Simulation summary

An As dopant on a S site (next to 3 Re) in rhombohedral Re3SnS4Te4 in R3m, No. 160 (1 in 16) was studied in PET-OMat-S (machine-learned potential), where its energy of substitution equals 1.04 eV.
A Pb dopant on a Sn site (3-fold site) in triclinic Y3Co2Sn3 in P-1, No. 2 (1 in 12) was studied in DFT-HSE06, where its electronic density of states near the Fermi level (within about 0.4 eV) equals 0.434 states/eV per atom.
orthorhombic CaNi3CuAg in Amm2, No. 38 was studied in DFT (LDA), where its calculated bandgap equals 0.00 eV.
Within DFT (LDA), neutral interstitial Cu in rhombohedral ordered Sn0.0625Ge0.875Si0.0625 in R3m, No. 160 (48-atom cell, from the pure elements) (remark: doubtful: it includes the strain energy of another functional's geometry) is found to have a defect formation enthalpy ΔHf of 1.50 eV.
Within DFT-r2SCAN, a Be dopant on a Cu site in stannite Cu2HgSnTe4 (1 in 8) is found to have a length of lattice vector a of 6.257 Å, a lattice parameter c of 12.40 Å, an average distance from the impurity site to the 4 nearest atoms of 2.509 Å and a relative change in volume per atom of 0.154 %.
Within DFT-HSE06, a Ga dopant on a Hg site (next to 4 Te) in triclinic Hg2Zn5Se2Te5 in P1, No. 1 (1 in 4) (remark: doubtful: it includes the strain energy of another functional's geometry) is found to have an energy of substitution of 0.61 eV.
Within DFT-HSE06, the (100) surface of tetragonal La3Si2C2 in I4/mmm, No. 139 (5.7 Å film) (remark: doubtful: it includes the strain energy of another functional's geometry) is found to have a surface energy per unit area of 1.31 J m⁻².
laurionite-type BaHOCl was studied in DFT-HSE06, where its calculated bandgap equals 6.67 eV.
Mg substituting for Co in Ta2Co in I4/mcm (1 in 8) was studied in DFT-PBEsol, where its energy of substitution equals 3.36 eV.
Within DFT-HSE06, the (11-20) surface of Rb2LiAlF6 in P-3m1 (8.8 Å film) is found to have an IP of 8.74 eV.
Within SOGGA, an Y dopant on a Ta site in tetragonal Ba3Ta2O7 in I4/mmm, No. 139 (1 in 4) (remark: doubtful: it includes the strain energy of another functional's geometry) is found to have an energy of substitution of -2.23 eV.
A Br dopant on an I site (site 2 of 2) in orthorhombic InSnI3 in Cmcm, No. 63 (1 in 18) was studied in PET-OMat-S (machine-learned potential), where its energy of substitution equals -0.42 eV.
A sheet of orthorhombic NbO2I in Pnma, No. 62 (1 layer) was studied in r²SCAN+rVV10, where its IP equals 5.92 eV.
Within rev-vdW-DF2, triclinic Sn3PtSSe7 in P1, No. 1 is found to have a length of lattice vector a of 3.818 Å, a length of lattice vector b of 6.606 Å and a lattice parameter c of 12.23 Å.
The (101) surface of tetragonal Co2Pt3Cu in P4/mmm, No. 123 (7.8 Å film) was studied in DFT-PBEsol, where its surface energy per unit area equals 2.36 J m⁻².
Te substituting for Bi in Fr3Bi in Fm-3m (1 in 8) was studied in DFT-r2SCAN, where its calculated occupied-unoccupied gap equals 0.000 eV.